When the reaction Si3H8(g) → SiH(SiH3)2* + H* (dissociative adsorption) at neighbouring atoms of two dimers in one row (bare Si and bare Si) on 2×1-reconstructed clean Si(001) (cell cross-section 2.36 nm² parallel to the surface) is calculated with r2SCAN+rVV10 (remark: this method missed its lab check on barriers; a barrierless path may exist; a state with two lone dangling bonds may have a lower, spin-polarized form), the transition-state energy relative to the adsorbed state is 0.42 eV, the ΔE‡ measured from the infinitely separated reactants is -0.33 eV, the reverse activation barrier E$_{a}$(rev) is 2.26 eV and the max(E$_{j}$ − E$_{i}$) over all states i and later states j of the reaction path is 0.42 eV.
We ran rev-vdW-DF2//r2SCAN+rVV10 on the reaction O-H* + BCl3 → O-BCl2* + HCl on amorphous HfO$_{2}$ with 6.7×10¹⁴ OH/cm² (cell footprint 1.19 nm²) (remark: r2SCAN+rVV10 missed its lab check on barriers; includes a surface proton's move; one patch of a glass that a learned potential made; the products lie above the transition state; the saddle covers only an earlier part of the step) and found that its ΔE‡ (from the adsorbed state) is 0.33 eV.